DFT (r2SCAN) predicts that a Ga atom (bonded to 4 O; 3.91 Å from the defect) at interstitial H (charge -1; as H on metal; nearest metals Zn at 1.6 Å, Zn at 1.8 Å, In at 2.7 Å, In at 2.7 Å and Zn at 3.2 Å) in amorphous InGaZnO4 (remark: such values missed their lab check; a learned potential made the glass; usually not the lowest form at this charge; includes a lasting rearrangement of the glass) has a ⁷¹Ga quadrupole coupling constant (C_Q) of 14.0 MHz and a quadrupole asymmetry parameter η of 0.78.
LAK on r2SCAN geometries predicts that a Ga atom (bonded to 5 O; to 4 O without the defect; 3.85 Å from the defect) at interstitial H (charge -1; as a hydroxyl; nearest metals Ga at 2.2 Å, Ga at 2.7 Å, Ga at 3.0 Å, Ga at 3.2 Å and Ga at 3.3 Å) in amorphous Ga2O3 (remark: such values missed their lab check; a learned potential made the glass; metals trap two of the electrons, and in HSE06 such forms are almost never as stable as charge +1; includes a lasting rearrangement of the glass) has a ⁷¹Ga quadrupole coupling constant (C_Q) of 26.5 MHz.
HSE06 on r2SCAN geometries predicts that a Ga atom (bonded to 4 O at 1.82 to 1.86 Å) (the lower in coupling of 2 such) in In-Ga-Zn oxide (amorphous, 1:3:2 metal atomic ratio) (pristine, quenched model 4) (remark: such values missed their lab check; a learned potential made the glass) has a ⁷¹Ga quadrupole coupling constant (C_Q) of 8.6 MHz.
LAK on r2SCAN geometries predicts that a Ga atom (bonded to 5 O; to 4 O without the defect; 3.17 Å from the defect) at an O vacancy holding two H (charge +2; as one H on metal and a hydroxyl; the missing O was bonded to 1 In and 2 Ga; nearest metals Ga at 1.6 Å, Ga at 2.0 Å, In at 2.6 Å, Ga at 3.2 Å and Ga at 3.3 Å) in amorphous In-Ga-Zn oxide (In:Ga:Zn = 1:4:1) (remark: such values missed their lab check; a learned potential made the glass) has a ⁷¹Ga quadrupole coupling constant (C_Q) of -20.5 MHz.